[DFT (PBEsol)] Zr3CN [Imm2]: bulk modulus = 180 GPa
[r2SCAN meta-GGA] Ti₂CO [No. 123]: bulk modulus = 255 GPa
[PET-OMat-S (machine-learned potential)] IrPtTe₆ [No. 148]: bulk modulus = 68 GPa
[r2SCAN meta-GGA] NbCo₃ [No. 166]: bulk modulus = 260 GPa
[r2SCAN meta-GGA] LaYCd₆ [No. 123]: bulk modulus = 61 GPa
[MACE-MPA-0 (machine-learned potential)] Nb₅S₂ [No. 139]: bulk modulus = 99 GPa
[PET-OMat-S (machine-learned potential)] V₅Se₂S₂ [No. 12]: bulk modulus = 103 GPa
[PET-OMat-S (machine-learned potential)] MoRuAl [I4mm]: bulk modulus = 211 GPa
[vdW-DF-cx] Sr3InO [Pm-3m]: bulk modulus = 43 GPa
[r2SCAN meta-GGA] RhNiGe [No. 216]: bulk modulus = 184 GPa
[PET-OMat-S (machine-learned potential)] ordered Hf₀.₂₅Zr₀.₇₅CoNiZn [No. 215]: bulk modulus = 144 GPa
[DFT (PBEsol)] MgTaNi₂ [No. 123]: bulk modulus = 116 GPa
[r2SCAN+D3(BJ)] ZrTiVSe₆ [No. 8]: bulk modulus = 34 GPa
[SevenNet-0 (machine-learned potential)] ordered Mg₀.₈Zn₀.₂Cu [No. 123]: bulk modulus = 78 GPa
[DFT (PBEsol)] CrMn₂Ni₅ [No. 139] (remark: doubtful): bulk modulus = 198 GPa
[DFT (PBEsol)] Mg₄IrPtIn₂ [No. 187]: bulk modulus = 92 GPa
[SevenNet-l3i5 (machine-learned potential)] Ba₄ZnAg₃Pb₄ [No. 44]: bulk modulus = 32 GPa
[Stillinger-Weber (force field)] Zn6S5Te [C2]: bulk modulus = 79 GPa
[HSE06 hybrid DFT] ordered Cs₀.₅K₀.₅TlSe₂ [No. 97]: bulk modulus = 18 GPa
[MACE-MPA-0+D3(BJ) (machine-learned potential)] Al₁₁InP₂Sb₁₀ [No. 38]: bulk modulus = 63 GPa
[PET-OMat-S (machine-learned potential)] CaHgBr₂ [No. 166] (remark: doubtful: it relaxed to a cell whose proportions differ from the given one's by over 8%): bulk modulus = 5 GPa
[PET-OMat-S (machine-learned potential)] CoSbO₄ [No. 15]: bulk modulus = 46 GPa
[PET-OMat-S+D3(BJ) (machine-learned potential)] MgCd3ZnTe5 [R3m]: bulk modulus = 40 GPa
[SG4] Ga₂Se₂Te [No. 109]: bulk modulus = 22 GPa
[PET-OMAD-S (machine-learned potential)] Sn₂SiSe₂S₂ [No. 8]: bulk modulus = 25 GPa
[PET-MAD-S 1.6 (machine-learned potential)] ordered W₀.₅Mo₀.₅PSb [No. 8]: bulk modulus = 140 GPa
[PET-OMat-S (machine-learned potential)] HfZrTiNi [I4/mmm]: bulk modulus = 116 GPa
[SevenNet-l3i5 (machine-learned potential)] V₁₂AlSn₃ [No. 202]: bulk modulus = 156 GPa
[DFT (PBEsol)] Ti5ZnSb2 [I4/mcm]: bulk modulus = 129 GPa
[SevenNet-l3i5 (machine-learned potential)] TiV3 [P4/nmm]: bulk modulus = 152 GPa
[DFT (PBEsol)] NbCoAl [No. 62]: bulk modulus = 175 GPa
[PET-OMat-S (machine-learned potential)] La₂PtAs₂ [No. 194]: bulk modulus = 84 GPa